Formula & Space group & System & Functional & Computed minimum direct band gap [eV] \\
\hline
(010)-oriented InGa4AsSb4 surface & No. 8 & 4.3 Å thick film & hybrid DFT (HSE06) & 1.918 \\